In experiments on AuAl (phase not stated), the formation enthalpy is -77.4 kJ/mol, or -0.401 eV/atom (assumed ordered). r2SCAN gives AuAl intermetallic (Pm-3m, No. 221) a formation energy of -0.23 eV/atom. PBEsol predicts that Lu4Cu4O4SSe3 (P4mm) has a formation energy of -1.97 eV/atom. SCAN+rVV10 predicts that cesium magnesium cadmium phosphide (CsMg2Cd2P3) (R-3m, No. 166) has a formation energy of -0.54 eV/atom. HSE06 gives Sc4Se3S (Pm-3m, No. 221) (remark: doubtful: it includes the strain energy of another functional's geometry) a formation energy of -1.78 eV/atom. HSE06 gives molybdenum tantalum tin selenide (MoTaSnSe6) (P3m1, No. 156) (remark: doubtful: it includes the strain energy of another functional's geometry) a formation energy of -0.48 eV/atom. r2SCAN gives Ac2Cs2Se3S (Pm, No. 6) a formation energy of -2.13 eV/atom. LDA predicts that Ga2PAs (P21/m, No. 11) has a formation energy of -0.21 eV/atom. vdW-DF2 predicts that TlSrBaRbI6 (R3, No. 146) has a formation energy of -1.82 eV/atom. SCAN+rVV10 gives zirconium niobium carbide (ZrNb3C4) (Pm-3m, No. 221) a formation energy of -0.75 eV/atom. PET-OMAD-S+D3(BJ) (machine-learned potential) gives SnMgSSe (C2/m, No. 12) a formation energy of -0.95 eV/atom. optB88-vdW predicts that V2Nb2CN3 (P3m1, No. 156) (remark: doubtful: it includes the strain energy of another functional's geometry) has a formation energy of -1.01 eV/atom. BEEF-vdW predicts that LuTaS4 (C2/c) (remark: doubtful: it includes the strain energy of another functional's geometry) has a formation energy of -1.34 eV/atom.